Formula & Space group & System & Method & Remark & Result \\
\hline
triclinic CrTi7O40S8 & P1 & - & HSE06 & - & computed band gap 2.4 eV \\
Zr2TiN & C2221 & - & r²SCAN & - & bulk modulus 146 GPa \\
monoclinic Tl2Ge2Se5 & C2/c & - & r²SCAN & - & electronic permittivity by r2SCAN 7.54 \\
trigonal Th2CN4 & P-3m1 & - & r²SCAN & - & density 7.70 g/cm³; energy above competing phases -162 meV/atom; cohesive energy 6.99 eV/atom \\
monoclinic Bi2Ba2O5 & P21/c & - & r²SCAN & - & density 7.56 g/cm³; energy above competing phases -21 meV/atom; cohesive energy 4.61 eV/atom \\
KMn5(SeO3)6 & C2/c & - & r2SCAN+U & - & density 4.08 g/cm³; energy above competing phases -7 meV/atom \\
tetragonal Zr2SiAsTe2 & P-4m2 & - & r2SCAN+rVV10 & - & computed band gap 0.0 eV \\
CePdCuSi2 & I-4m2 & - & r²SCAN & - & energy of the cheapest swap of two unlike atoms -0.06 eV \\
orthorhombic NbYN2 & Pnma & - & r²SCAN & - & shear modulus 135 GPa; Young's modulus 337 GPa \\
cubic La2BaO4 & Fd-3m & - & HSE06 & - & computed band gap 4.9 eV \\
tetragonal Rh14Ni(110) surface & P42/mnm & - & r²SCAN & - & work function 4.9 eV \\
monoclinic In2Rb4S5 & C2 & - & r²SCAN & - & computed band gap 2.1 eV \\
cubic IrFe7 & Im-3m & - & r²SCAN & - & density 9.89 g/cm³; energy above competing phases -5 meV/atom; cohesive energy 5.07 eV/atom; states at Fermi level 0.72 per eV per atom \\
tetragonal BeCu2SiS4 & I-42m & - & HSE06 & - & volume 17 Å³/atom \\
orthorhombic GaCoGe2 & Cmcm & Al at infinite dilution & r²SCAN & - & heat of solution of Al -0.99 eV; heat of solution of Al at saturation -0.12 eV; change of volume by one atom of Al -3.1 Å³ \\
monoclinic Ta16NiBa7O48 & Cm & - & PBEsol & the magnetic order is undecided & largest atomic moment 1.47 μB; magnetisation 0.02 T; lead of parallel spins over the best other order 0.0 meV per magnetic atom \\